PtBi3 (space group Im-3) was studied in the bands' velocities (r2SCAN, with PBEsol's spin-orbit correction), where its plasma energy in r2SCAN equals 2.29 eV. Within r2SCAN+D4, LuTe2 (space group P-3m1) is found to have a density of 7.16 g/cm³, an energy above competing phases of 207 meV/atom and a states at Fermi level of 0.71 per eV per atom. Within r2SCAN+rVV10, Na9Tl3Bi4 (space group Pm-3m) is found to have a volume of 27.3 Å³/atom. Within r2SCAN+U, Ca2 Cr1 O6 Ru1 (space group P21/c, monoclinic) is found to have a volume of 11.0 Å³/atom.